Computed values

[RPBE] Ni-site Mo at the [1-10] symmetric tilt Σ3 (112) grain boundary in CsCl-type NiAl, one segregated atom for every 0.80 nm² of boundary (remark: not checked against measurements): Rice-Wang change in cleavage work per impurity atom (negative when embrittling), impurity left in place on cleavage = 0.65 eV
[optB88-vdW//rev-vdW-DF2] adsorbed-state conversion of Ti(NH2)Br3 into Ti(HBr)(NH)Br2 on (100)-oriented TiN with nitrogen/titanium surface termination (remark: this method puts whole depositions too far uphill): reaction energy for separately adsorbed reactants and products = 2.40 eV
[rev-vdW-DF2] adsorbed MoF on Mo(110) with preadsorbed O at 6.2 atoms/nm², periodic surface cell of 1.12 square nanometres (remark: this method missed its lab check on clean surfaces): ΔEf (vs. Mo(s), HF(g), H2(g)) = 0.38 eV, change in adsorbate binding energy from the clean surface (positive = weakened, negative = strengthened) = 0.71 eV
[DFT-PBEsol] IrSi (Pnma), Ir on Si's site paired with one Si vacancy (remark: the same calculation in r2SCAN missed its lab check on diffusion in compounds; the perfect crystal would probably distort at 0 K; the crystal distorts easily, so it may depend on the cell; may not be converged with the cell's size): Qb (formation plus migration), stoichiometric composition at 300 °C = 4.36 eV
[ωB97X-D3(BJ)] transition state of the gas-phase abstraction Cu(dmap)2 + H → Cu(CH3N(CH3)CHCH(CH3)O)(dmap) + H2, singlet path; dmap: 1-dimethylamino-2-propoxide: r_C–H (breaking bond) = 1.72 Å, Mayer bond order of the breaking C–H bond = 0.24, forming-bond distance r(H–H) = 0.86 Å, forming-bond H-H bond order (Mayer) = 0.50
[DFT (LDA)] tetragonal (P42/nmc) Hf0.5Zr0.5O2 with La on 6.25% of the cation sites and compensating vacancies on 1.56% of the O sites, clamped to the polar phase's (111) plane at -3% biaxial strain, in its own lowest orientation, one quasi-random Hf15Zr15La2O63 cell (remark: the same calculation in r2SCAN+rVV10 missed its lab check; the tetragonal cell is distorted, and is tetragonal only on average; functionals disagree widely): average low-frequency dielectric constant at constant strain = 84.3, static relative permittivity perpendicular to the film plane, strain held fixed, 4-fold axis inclined about 55° to the normal = 159.4, smallest principal component of the clamped static dielectric tensor = 18.2, intermediate principal value of the clamped static dielectric tensor = 27.7, largest principal static εr at constant strain = 207.1
[r2SCAN with spin–orbit coupling + Boltzmann transport with a constant relaxation time] rhombohedral thallium monosulfide (R-3m, rhombohedral), r2SCAN lattice parameters and atomic positions (remark: the same calculation in r2SCAN missed its lab check on Hall coefficients for a constant mean free path; without dispersion, so weakly bound layers or chains may lie too far apart; its Fermi surface is small, so slight doping could change this greatly; it has a gap, or nearly one, in some functional, so may be no metal; so anisotropic that a polycrystal's value can lie far from the mean): initial slope dρ_H/dB of the ordinary Hall resistivity for B ∥ a at 295 K (negative if electron-like) = -358 ×10⁻¹⁰ m³/C, weak-field ordinary Hall constant at 295 K for a c-axis field (positive if hole-like) = -505 ×10⁻¹⁰ m³/C, ordinary Hall coefficient R0 in the weak-field limit at 295 K, averaged over directions (negative for electron-like carriers) = -407 ×10⁻¹⁰ m³/C
[r2SCAN with a full core hole] non-crystalline In-Ga oxide of metal composition In:Ga = 3:1, O atom (of a hydroxyl; neighbours Ga at 2.12 Å (which has 5 O), In at 2.23 Å (5 O), In at 2.25 Å (5 O); H at 0.989 Å; 0.99 Å from the defect) at interstitial H (charge +1; as a hydroxyl; nearest metals In at 2.4 Å, Ga at 2.6 Å, In at 2.7 Å, In at 2.9 Å and Ga at 3.2 Å), 1 eV broadening, energies calibrated against the measured ZnO peak (remark: not checked against measurements; a learned potential made the glass): O K-edge absorption intensity at the top of peak 1 of 3 (as a cross section) = 0.91 Mb, maximum cross-section σ_max of O K-edge absorption peak 2 of 3 = 1.47 Mb, oxygen K-edge X-ray absorption cross section at peak 3 of 3 = 0.98 Mb
[r2SCAN+rVV10] p-OSG (SiCOH) with 2 CH3 per 3 Si (cell composition Si27C18O45H54), one Ar atom, saddle point at a single cell's diffusion bottleneck, whose center is 2.52 Å from the closest atom of the guest-free glass, closest contact d(Ar–H) = 2.83 Å (remark: the glass is a bond-switching model): guest harm. vib. freq. (highest, glass fixed) = 70 cm^-1, ω_harm of the guest (2nd highest mode, fixed host) = 50 cm^-1
[r2SCAN+rVV10] CF3COOH adsorbed on amorphous HfO2 with 6.7 OH per nm², coverage 0.84 per nm², intact (remark: one small patch, and a learned potential made the glass; at best metastable, as a reacted form is lower in r2SCAN+rVV10; a bond of the surface opens): distortion energy of the surface on adsorption = 2.35 eV, molecular deformation energy on adsorption = 2.39 eV, interaction energy (E_int) of the distorted fragments, adsorbate and surface = -6.07 eV, non-local van der Waals contribution to the adsorption energy = -0.38 eV
[PBE0-D3(BJ)//ωB97X-D3(BJ)] gas-phase dissociative ionization e⁻ + InMe2(CH2SiMe3) → InMe(CH2SiMe3)⁺ + CH3 + 2 e⁻ (remark: not checked against measurements): thermodynamic threshold energy at 0 K = 8.18 eV
[r2SCAN+rVV10//rev-vdW-DF2] reaction 3 RhCp(CO)2(g) + 4 SiH3CH3(g) → Rh3Si4(s) + 19/5 CpH(g) + 6 CO(g) + 81/10 H2(g) (remark: this method missed its lab check, putting depositions too far uphill): ZPE-uncorrected reaction energy (electronic energies only) = 2.87 eV, reaction free energy ΔG(T = 200 °C, pi = 1 bar for each gas) = -4.19 eV, reaction free energy ΔG(T = 300 °C, pi = 1 bar for each gas) = -5.46 eV, reaction free energy ΔG(T = 400 °C, pi = 1 bar for each gas) = -6.73 eV